Simulation summary

We ran LDA on a freestanding sheet of zirconium(IV) sulfide (R-3m) (4 layers) and found that its reciprocal of the direction-averaged inverse hole effective mass is 0.244 m_0.